Simulation summary

According to r²SCAN, B2 ScCd (space group Pm-3m, #221) has a density of 5.98 g/cm³, an energy above competing phases of -66 meV/atom, a cohesive energy of 2.87 eV/atom and a states at Fermi level of 0.81 per eV per atom.
According to PBEsol, ZrNb2C2 (space group R-3m, #166) has a density of 7.47 g/cm³, an energy above competing phases of 20 meV/atom and a states at Fermi level of 0.25 per eV per atom.
At the r2SCAN+rVV10 level, lithium chloride (space group P63mc, #186) shows a density of 1.75 g/cm³, an energy above competing phases of 19 meV/atom and a cohesive energy of 3.57 eV/atom. When LiCl (Fm-3m) is measured, the density is 2.068 g/cm³ (single crystal, 295 K) and the cohesive energy is 3.4 eV per atom.
According to r²SCAN, Sc3S2 (space group R-3m, #166) has a density of 3.35 g/cm³, an energy above competing phases of 68 meV/atom, a cohesive energy of 5.23 eV/atom and a states at Fermi level of 0.54 per eV per atom.
At the r2SCAN+rVV10 level, Sr3Zr2O7 (space group I4/mmm, #139) shows a density of 5.20 g/cm³, an energy above competing phases of 41 meV/atom and a cohesive energy of 6.66 eV/atom.
At the r²SCAN level, AgAsTeO6 (space group P-31c, #163) shows a density of 5.82 g/cm³, an energy above competing phases of -27 meV/atom and a cohesive energy of 3.77 eV/atom.
According to r²SCAN, YZnPO (space group R-3m, #166) has a density of 5.09 g/cm³, an energy above competing phases of -39 meV/atom and a cohesive energy of 5.04 eV/atom.
At the r2SCAN+U+rVV10 level, NbVCl6 (space group P-31m, #162) shows a density of 3.02 g/cm³ and an energy above competing phases of 41 meV/atom.
According to r²SCAN, Sc3RuSi3 (space group Pnma) has a density of 4.44 g/cm³, an energy above competing phases of -6 meV/atom, a cohesive energy of 5.55 eV/atom and a states at Fermi level of 0.44 per eV per atom.
At the r²SCAN level, MgBe2Se3 (space group Cc) shows a density of 3.88 g/cm³, an energy above competing phases of 51 meV/atom and a cohesive energy of 3.88 eV/atom.
According to r²SCAN, Nb2Pd3 (space group I4/mmm, #139) has a density of 10.56 g/cm³, an energy above competing phases of 76 meV/atom, a cohesive energy of 5.35 eV/atom and a states at Fermi level of 0.62 per eV per atom.
At the LDA level, ScCoSi (space group Pnma, #62) shows a density of 5.31 g/cm³, an energy above competing phases of -70 meV/atom and a states at Fermi level of 0.51 per eV per atom.
At the r²SCAN level, Cs2HfO3 (space group Cmcm, #63) shows a density of 6.33 g/cm³, an energy above competing phases of -71 meV/atom and a cohesive energy of 5.40 eV/atom.
At the r²SCAN level, ordered Hf0.5Zr0.5Mn2 (space group P63mc, #186) shows a density of 8.35 g/cm³, an energy above competing phases of 3 meV/atom, a cohesive energy of 4.34 eV/atom and a states at Fermi level of 0.49 per eV per atom.
According to r²SCAN, NiPdSi (space group P-62m, #189) has a density of 8.60 g/cm³, an energy above competing phases of 41 meV/atom, a cohesive energy of 5.08 eV/atom and a states at Fermi level of 0.23 per eV per atom.
According to r²SCAN, SrAlSi5O2N7 (space group P1, #1) has a density of 3.27 g/cm³, an energy above competing phases of 21 meV/atom and a cohesive energy of 5.99 eV/atom.